According to DFT-PBEsol, the cesium gold selenide CsAuSe (Cmcm, no. 63) has a formation energy of -0.7 eV/atom.
According to PET-OMAD-S (machine-learned potential), La2AgAuIn6 (P4mm) (1 + 1 superlattice) has a bulk modulus of 63 GPa.
According to DFT (LDA), W2SiGe3 (Amm2) has a density of states within about 0.4 eV of the Fermi level of 0.240 states/eV per atom.
At the BLYP level, Mg2GeSiN4 (I-4, no. 82) shows a mean electron effective mass of 0.34 m_e.
At the DFT-HSE06 level, ThSi2-type yttrium disilicide (I41/amd, no. 141) shows a calculated band gap of 0.0 eV. As measured, YSi2 (phase not stated) has a band gap of 0 eV (metallic, no gap).
According to DFT-r2SCAN, CuNi intermetallic (P-6m2, no. 187) (3/3 SL) has a density of states within about 0.4 eV of the Fermi level of 0.857 states/eV per atom, a spin polarisation near the Fermi level of -63.81 % and a largest spin moment on one atom of 0.783 μB.
At the HSE06+D3(BJ) level, a 2D sheet of hafnium bismuth telluride HfBiTe (parallel-stacked bilayer, Te on top of Te) shows a calculated band gap of 0.0 eV.
According to DFT (LDA), Ru2Al3 intermetallic (I4/mmm, no. 139) has a density of states within about 0.4 eV of the Fermi level of 0.350 states/eV per atom.
At the DFT (LDA) level, CoCu3 intermetallic (I4/mmm, no. 139) shows a density of states within about 0.4 eV of the Fermi level of 1.092 states/eV per atom, a spin polarisation near the Fermi level of -66.81 % and a largest spin moment on one atom of 1.294 μB.
According to DFT-r2SCAN, Ca2MoSeO8 (P2/c) (2 + 2 superlattice) has a formation energy of -2.3 eV/atom.
At the PET-OMat-S (machine-learned potential) level, the silver aluminum indium selenide Ag2AlInSe4 (Pm, no. 6) (1/1 SL) shows a formation energy of -0.4 eV/atom.
According to DFT-HSE06, the magnesium manganese tungsten oxide MgMnW2O8 (P2, no. 3) (1/1 SL) (remark: not the ground state) has a mean distance from Mg to its 6 nearest neighbours of 2.123 Å and a mean distance from Mn to its 6 nearest neighbours of 2.167 Å.